Q: What does r²SCAN+rVV10 give for the etch step (*Si)2(*SiH)SiH + CF2(g) → (*Si)2SiH-CF2-*SiH (CF2 inserting into the Si-Si dimer bond) on dimer-reconstructed Si(100)-(2×1) surface with each dimer atom capped by one H (1.18 nm² cell) (remark: this method missed its lab check on barriers)?
A: The activation barrier relative to the adsorbed state is 0.40 eV, the transition state energy with respect to the separated reactants is 0.22 eV, the reverse barrier is 2.74 eV and the effective barrier, defined as the largest rise from any state to a later state is 0.40 eV.

Q: What does HSE06-D3(BJ)//r²SCAN+rVV10 give for the reaction Ru(chd)(CO)2* + H2 → Ru(chd)(CO)(H2)* + CO on methylated amorphous SiO2 (a model of SiOCH), with 2.8 Si-CH3 and 1.4 OH per nm², carrying the product of Ru(chd)(CO)3 → Ru(chd)(CO)2* + CO (1.45 nm² cell) (remark: not checked against measurements; an approximate top, which may be no true saddle; an unconfirmed saddle; one patch of a glass that a learned potential made; the slab may have a lower form)?
A: The activation energy from the adsorbed state is 1.35 eV and the ETS relative to the separated reactants is 1.25 eV.